First-principles data

* N dangling bond bonded to two Si and one Ga, close to the interface of Si₃N₄ on polar Al₀.₂₅Ga₀.₇₅N faces, 1.1 Å into the amorphous Si3N4 from interface 1, the metal face, (0001), of Al0.25Ga0.75N against Si3N4, total charge 0, reaction: N-H + H′2 → N-H′ + HH′: r²SCAN+rVV10 (remark: one path at one site in one model; an end point may not be fully relaxed; not checked against measurements) energy of the final state with respect to the neutral passivated site alone and a free H₂ molecule 1.63 eV
* N dangling bond bonded to two Si and one Ga, close to the interface of Si₃N₄ on polar GaN faces, 1.3 Å into the amorphous Si3N4 from interface 1, the Ga face, (0001), of GaN against Si3N4, total charge 0, reaction: N-H + H′2 → N-H′ + HH′: r²SCAN+rVV10 (remark: one path at one site in one model; an end point may not be fully relaxed; the path dips below its end; not checked against measurements) energy of the final state with respect to the neutral passivated site alone and a free H₂ molecule 1.09 eV